Calculated properties

PtCa2P(010) surface (No. 38) (8.6 Å film) was studied in LDA (remark: doubtful), where its vacuum work function equals 2.4 eV.

CdZnTe2 (P3m1) was studied in PBEsol, where its calculated widest band gap in the vicinity of the Fermi level equals 0.717 eV and its calculated E_LUMO − E_HOMO equals 0.717 eV.

Within r²SCAN+rVV10, Bi at the S position (site 4 of 5) in Zn7MgS5Te3 (No. 8) (1 in 10) is found to have a calculated widest band gap in the vicinity of the Fermi level of 0.750 eV and a calculated E_LUMO − E_HOMO of 0.231 eV.

Within HSE06+D3, a sheet of α-ZrI2 (4 layers) is found to have an energy of cleavage of 0.2 J/m^2.

Within r²SCAN, Sn16Ga2Ag9 (No. 107) (middle pair) (remark: doubtful) is found to have an E(pair) − E(isolated defects) of 0.012 eV.

GaMo2C MAX phase was studied in HISS, where its density of states within about 0.4 eV of the Fermi energy equals 0.410 states/eV per atom.

LaSb2O4I (P4/mmm) was studied in r²SCAN, where its atomic volume equals 18 Å^3/atom.

The (010) surface of Mn2Al3Si2 (Cm) (4.5 Å film) was studied in PBEsol (remark: doubtful: the cells may differ in a second way, such as a distortion that only some of them made, so their differences needn't come from the stated change), where its density of states within about 0.2 eV of the Fermi energy equals 0.685 states/eV per atom and its spin polarization P close to the Fermi level equals -19.21 %.

Within HISS, the (100) surface of TaNi4Ga (C2/m) (8.5 Å film) is found to have a vacuum work function of 4.7 eV.

In substituting for Sc in Sc2TiSnN (P4/mmm) (1 in 12) was studied in PBEsol, where its density of states within about 0.4 eV of the Fermi energy equals 0.819 states/eV per atom.

Within HISS, Sn substituting for Pd in B2 PdAl (Pm-3m) (6.25% Sn) is found to have a density of states within about 0.4 eV of the Fermi energy of 0.221 states/eV per atom.

Sb at the Sn position (site 1 of 3) in Sn6Fe6Ti (No. 191) (1 in 18) was studied in PBEsol (remark: not the ground state), where its density of states within about 0.4 eV of the Fermi energy equals 0.862 states/eV per atom, its spin polarization P close to the Fermi level equals -26.90 %, its total spin moment per cell equals 38.86 μ_B and its highest spin moment of any atom equals 2.152 μ_B.

Within r²SCAN, Ge at the Al position (site 2 of 5) in Al7Co (No. 10) (14.3% Ge) is found to have a density of states within about 0.4 eV of the Fermi energy of 0.398 states/eV per atom.

FePd2Ni5 (I4/mmm) was studied in r²SCAN, where its transverse elastic wave velocity in the polycrystal equals 3.004 km/s and its Debye characteristic temperature from elastic data equals 438.4 K.

Within HSE06, Ga2FeY8(110) surface (No. 12) (9.5 Å film) is found to have a calculated bandgap of 0.0 eV.

Within r²SCAN, WVNbTa (No. 216) is found to have a lattice constant a of 6.394 Å, a density of 12.92 g cm⁻³, a mean distance to the closest neighbouring atom of 2.769 Å and a minimum interatomic distance of 2.769 Å. As measured, WVNbTa (Im-3m) has a density of 12.65 g/cm³ (polycrystal, as-cast).

Within TASK, the (110) surface of MgScNi (P4/mmm) (6.7 Å film) is found to have a vacuum work function of 3.3 eV.

ReMoS3Se (No. 10) was studied in r²SCAN+D3(BJ), where its average interlayer distance d equals 6.234 Å.

Within PBEsol, the (100) surface of CaMgIn (Pnma) (7.7 Å film) is found to have a specific surface energy of 0.8 J/m^2.

A neutral S vacancy in MoSTe (P-6m2) (54-atom cell) was studied in LDA, where its calculated E_LUMO − E_HOMO equals 0.000 eV.

Nb substituting for Ta in ZrTaS2Te2 (P3m1) (1 in 4) was studied in rVV10, where its substitution energy equals -0.3 eV.

Within PET-OMat-S (machine-learned potential), Sn2SiSe3S (No. 8) is found to have an atomic volume of 31 Å^3/atom.

RhZrSc4 (No. 12) was studied in r²SCAN, where its density of states within about 0.2 eV of the Fermi energy equals 0.922 states/eV per atom.

GaPtV(110) surface (No. 107) (5.9 Å film) was studied in r²SCAN, where its mean distance to the closest neighbouring atom equals 2.532 Å, its vertical distance between the film's topmost and bottommost nuclei equals 4.504 Å and its minimum interatomic distance equals 2.494 Å.

Within PBEsol, Ni6Pt2CoFe3 (No. 6) is found to have a density of states within about 0.4 eV of the Fermi energy of 1.110 states/eV per atom, a spin polarization P close to the Fermi level of -36.08 %, a highest spin moment of any atom of 2.743 μ_B and a mixing energy relative to FePtNi2 and FeCoNi2 in the Pm structure of 7.116 meV per atom.

Within r²SCAN+SOC, a neutral Ba vacancy defect in Al4InAg3Ba2 (No. 115) (30-atom cell) is found to have a density of states within about 0.4 eV of the Fermi energy of 0.520 states/eV per atom.

Within PBEsol, CuAgSb(001) surface (No. 139) (12.6 Å film) is found to have a density of states within about 0.2 eV of the Fermi energy of 0.355 states/eV per atom.

In6Au7Sb2 (No. 164) was studied in r²SCAN, where its lattice constant a equals 4.581 Å and its cell length c equals 19.19 Å.

Within N12, Au6Rb4Cs2Sb3As (No. 6) is found to have a mixing energy relative to CsRb2Au3Sb2 and CsRb2Au3As2 in the R-3m structure of 2.256 meV per atom.

Si at the In position in D019 InNi3 (1 in 6) was studied in PBEsol (remark: doubtful), where its total spin moment per cell equals 1.876 μ_B.

Within HSE06, a neutral O vacancy defect (next to 2 Cr and 1 Ge) in CrGeO4 (No. 109) (36-atom cell, from the pure elements) (remark: doubtful: it includes the strain energy of another functional's geometry) is found to have an E_f of 2.1 eV.

Lu at the Sc position in ZrSc2Ba3O9 (No. 164) (1 in 4) was studied in AM05, where its density of states within about 0.4 eV of the Fermi energy equals 0.830 states/eV per atom.